Computed values

dication [Ir(C$_2$H$_4$NO$_2$)(H$_2$O)$_4$]²⁺ in water, octahedral, singlet, ligand bound by 1 amine N and 1 carboxyl O; ligand, in any protonation state: glycinate by B3LYP-D4/C-PCM with 12 explicit outer waters → average distance from iridium to the coordinated carboxyl oxygen 2.034 angstrom, mean Ir–N_amine distance 2.056 angstrom, average iridium–water bond length 2.087 angstrom, number of hydrogen bonds accepted from the solute by outer-shell water molecules 10, number of hydrogen bonds accepted from outer-sphere water molecules 3